First-principles data

reaction Ni(iPr-amd)2* → Ni(CH3CH(CH2)NC(CH3)NCH(CH3)CH3)(iPr-amd)* + H* on Al/Ni-terminated NiAl(110) precovered with 0.6 iPr-amd per nm², 1.64 nm² cell, iPr-amd: N,N'-diisopropylacetamidinate
functional: harmonic transition-state theory on r2SCAN+rVV10//rev-vdW-DF2
remark: the same calculation in rev-vdW-DF2 missed its lab check on clean surfaces' barriers; the layer rearranges into a higher form than its reference, and a lower one may exist; may be too fast, as any rise to the separated fragments isn't counted
200 °C forward rate constant, log10(k/s⁻¹): 4.5
300 °C forward rate constant, log10(k/s⁻¹): 6.0
400 °C forward rate constant, log10(k/s⁻¹): 7.1

HCOO* on dmbd-precovered Ru(0001) (1.3 dmbd/nm²), 1.59 nm² cell, dmbd: 2,3-dimethylbutadiene
functional: r2SCAN+rVV10//rev-vdW-DF2
remark: the same calculation in rev-vdW-DF2 missed its lab check on clean surfaces
formation energy referenced to gas-phase H2O, CH4 and H2: 0.65 eV

bare α-Al2O3(0001), F atom (bonded to S; F-S 1.54 Å) of intact adsorbed SF4, coverage 0.73 per nm²
functional: r2SCAN on r2SCAN+rVV10 geometries
remark: partly dissociated, with a bond stretched by over 18%; at best metastable, as a reacted form is lower
ground-state q_Bader(F): -0.66 e

bare Rh(111), C atom (bonded to 3 C, and to Rh of the surface) of intact adsorbed Pt(MeCp)Me3, coverage 1.01 per nm²
functional: PBEsol ΔSCF on r2SCAN+rVV10 geometries
remark: its lab check passed, but had no case like this; partly dissociated, with a bond stretched by over 18%
C 1s core-level binding energy relative to E_F (calibrated against one experimental peak): 283.81 eV

bare Al(111), surface Al atom (bonded to 9 Al, and to Cl of the adsorbate; 0.2 Å above the adsorbate-free surface's top heavy atom) beside reacted SiHCl3 (split into Cl2HSi (on Al) and Cl (on Al)), coverage 0.91 per nm²
functional: r2SCAN ΔSCF on r2SCAN+rVV10 geometries
remark: its lab check passed, but had no case like this; other products may be lower
Al 2p3/2 core-level binding energy relative to E_F (calibrated against one experimental peak): 72.97 eV
aluminum 2p3/2 core-electron binding energy shift (ΔCEBE) from the same level in the substrate: 0.32 eV
initial-state term of ΔE_B(Al 2p3/2) relative to the substrate line: 0.40 eV
final-state (screening) contribution to the Al 2p3/2 binding energy shift from the substrate line: -0.08 eV

Si-I, Be in an interstitial position (Be_i), charge +1, spin 1/2, about D3d symmetry
functional: r2SCAN on HSE06 geometries
summed spin population Σρ(Be): 0.36 electrons
summed spin population Σρ(Si): 0.64 electrons

InGaZnO4 (amorphous), one N2 molecule, at one cell's lowest site, centred 1.2 Å from the nearest atom of the undisturbed glass, closest contact N to O 2.57 Å
functional: r2SCAN+rVV10
remark: not checked against measurements; a learned potential made the glass; bonds of the glass change
energy of solution from the gas phase (negative if energetically favourable): 1.12 eV
zero-point vibrational energy (ZPVE) correction to the solution energy: 0.07 eV

extra Ir atom in organosilicate glass (SiCOH) with one methyl group to three Si, Fermi level at mid-gap
functional: DFT (r2SCAN)
remark: not checked against measurements; the glass is a bond-switching model
energetically favoured charge state: 0.00 e

a-SiCN:H (21 at.% H, Si46N32C26H28), reaction Si-H + HBr → Si-Br + H2 of one molecule with one Si-H bond, at one 1.5 Å bond picked as typical, with the attacked Si bonded to H at 1.50, C at 1.82, C at 1.84 and C at 1.88 Å, and the leaving H to 1 Si
functional: PBE0-D3(BJ) on r2SCAN+rVV10 geometries
remark: the same calculation in r2SCAN+rVV10 missed its lab check on reaction energies; the glass is a bond-switching model; this glass's gap and easiest reactions may be those of defects
ΔE_rxn (vs. free molecule + empty glass, by-product removed to the gas phase, negative = favourable): -0.61 eV

cubic Y2O3, oxygen–yttrium divacancy (V_O–V_Y), charge -2, spin 1/2, on the Y site with 6 O at a mean 2.28 Å, about C1 symmetry, nucleus: O with 4 Y at 2.28 to 2.30 Å, 4.58 Å from the atom with the most spin
functional: r2SCAN on HSE06 geometries
¹⁷O quadrupole coupling constant: -1.11 MHz
Voronoi spin population of the atom: 0.038 electrons

gas-phase reaction Ru(C2H5)Cp(CO)2 + Si(OH)3(Si(OH)3) → Ru(Si(OH)3)(C2H5)(CO)2 + Si(OH)3(cyclo[CHCHCHCHCH]), second reactant: a molecular model of an oxygen vacancy, which is an Si-Si bond; surface modeled: silica
functional: ωB97X-D3(BJ)
length of the newly formed Si–C bond in the second product: 1.88 angstrom
Mayer bond index for the Si-C bond formed in the second product: 0.95
Hirshfeld charge at the Si center of the second product: 0.52 e

gaseous SiF4(thf), name: tetrafluoro(tetrahydrofuran)silicon
functional: G0W0@ωB97X-D3(BJ)//ωB97X-D3(BJ)
binding energy of occupied level 13, counted from the highest, with levels of like energy grouped: 17.1 eV
binding energy of occupied level 14, counted from the highest, with levels of like energy grouped: 17.9 eV
binding energy of occupied level 15, counted from the highest, with levels of like energy grouped: 18.2 eV
binding energy of occupied level 16, counted from the highest, with levels of like energy grouped: 18.5 eV